Q: What does PBE give for wurtzite MgTe?
A: The lattice constant a is 4.620 Å and the lattice constant c is 7.484 Å.
In the lab, it shows a = 4.53, c = 7.35 Å (wurtzite).